{"compound": "Mg2C3", "space_group": "Pnnm", "system": "at 12 GPa", "method": "AM05", "hole effective mass (harmonic mean over directions) [mₑ]": 1.173, "median optical transition energy [eV]": 4.755}
{"compound": "chalcopyrite AgGaS2", "system": "(100) plane strained biaxially by +1.2%", "method": "DFT (r2SCAN)", "hole effective mass (harmonic mean over directions) [mₑ]": 0.525, "median optical transition energy [eV]": 6.056, "E_strain [meV/atom]": 1.171, "mean biaxial stress (tension positive) [GPa]": 0.775}
{"compound": "AgBi2S3Cl", "space_group": "P21/m", "system": "+1% biaxial strain in the (001) plane", "method": "rSCAN", "remark": "doubtful", "hole effective mass (harmonic mean over directions) [mₑ]": 0.627}
{"compound": "AlBiO3", "space_group": "P-3m1", "method": "DFT (PBEsol)", "hole effective mass (harmonic mean over directions) [mₑ]": 1.361}
{"compound": "GeSc2Te4", "space_group": "I-4", "system": "lattice fixed to that of GeIn2Te4", "method": "DFT (PBEsol)", "hole effective mass (harmonic mean over directions) [mₑ]": 0.701}
{"compound": "La2Zr2O7", "space_group": "Fd-3m", "method": "SCAN", "remark": "doubtful", "hole effective mass (harmonic mean over directions) [mₑ]": 0.820}
{"compound": "CsTaO3", "space_group": "Pm-3m", "method": "r2SCAN+SOC", "hole effective mass (harmonic mean over directions) [mₑ]": 0.608}
{"compound": "ordered GeTe0.5S1.5", "space_group": "C2", "system": "uniaxially strained by -0.5% along [010]", "method": "TASK", "hole effective mass (harmonic mean over directions) [mₑ]": 1.443}
{"compound": "C38H40Cl6N6O2S2", "space_group": "P-1", "system": "P = 1 GPa", "method": "rVV10", "hole effective mass (harmonic mean over directions) [mₑ]": 0.871}
{"compound": "Rb2TeSeS4", "space_group": "P1", "system": "+1.2% uniaxial strain along [001]", "method": "r2SCAN+D3(BJ)-ATM", "remark": "doubtful", "hole effective mass (harmonic mean over directions) [mₑ]": 1.338}
{"compound": "BaZrPbO5", "space_group": "C2/c", "system": "+1% equibiaxial strain in (100), other strain components zero", "method": "DFT (PBEsol)", "hole effective mass (harmonic mean over directions) [mₑ]": 1.157, "E_strain [meV/atom]": 1.823, "mean biaxial stress (tension positive) [GPa]": 2.110}
{"compound": "KAuH2S2", "space_group": "Pm", "system": "lattice fixed to that of RbAuH2S2", "method": "DFT (r2SCAN)", "hole effective mass (harmonic mean over directions) [mₑ]": 2.152}
{"compound": "Rb3NbSe2Te2", "space_group": "Fmm2", "method": "DFT (r2SCAN)", "hole effective mass (harmonic mean over directions) [mₑ]": 0.998}
{"compound": "VNO2Cl6", "space_group": "Cmmm", "method": "r2SCAN-L", "hole effective mass (harmonic mean over directions) [mₑ]": 2.652}
{"compound": "Rb2TaNbO6", "space_group": "Imm2", "method": "WC", "remark": "doubtful", "hole effective mass (harmonic mean over directions) [mₑ]": 1.626}
{"compound": "Cd2MoWO8", "space_group": "I-4", "method": "hybrid DFT (HSE06)", "remark": "doubtful", "hole effective mass (harmonic mean over directions) [mₑ]": 2.627}
{"compound": "YGa5AlN7", "space_group": "R3m", "system": "lattice fixed to that of YSc5AlN7", "method": "DFT (PBEsol)", "remark": "doubtful", "hole effective mass (harmonic mean over directions) [mₑ]": 1.276}
{"compound": "SiF4", "space_group": "C2/c", "method": "DFT (r2SCAN)", "remark": "doubtful", "hole effective mass (harmonic mean over directions) [mₑ]": 6.789}
{"compound": "Pb2GeF8", "space_group": "C2/m", "method": "DFT (r2SCAN)", "hole effective mass (harmonic mean over directions) [mₑ]": 1.719}
{"compound": "Hf4O4TeS3", "space_group": "I4mm", "method": "LMBJ", "hole effective mass (harmonic mean over directions) [mₑ]": 0.572}
{"compound": "SnSiSSe3", "space_group": "P21/m", "method": "MVS", "remark": "doubtful", "hole effective mass (harmonic mean over directions) [mₑ]": 0.492}
{"compound": "Ag2ZnSiSe2Te2", "space_group": "C2", "system": "-1% uniaxial strain along [100]", "method": "DFT (PBEsol)", "remark": "doubtful: the gap is so narrow that the bands may be inverted", "hole effective mass (harmonic mean over directions) [mₑ]": 0.412}
{"compound": "rhombohedral S", "space_group": "R-3", "system": "(0001) plane strained biaxially by +0.75%", "method": "HSE06+D3", "remark": "doubtful", "hole effective mass (harmonic mean over directions) [mₑ]": 2.908}
{"compound": "RuP4", "space_group": "C2221", "method": "DFT (PBEsol)", "hole effective mass (harmonic mean over directions) [mₑ]": 0.352, "shear modulus (VRH average) [GPa]": 111.1, "VRH Young's modulus [GPa]": 271.9, "νH": 0.224, "polycrystalline longitudinal sound velocity [km s⁻¹]": 7.978}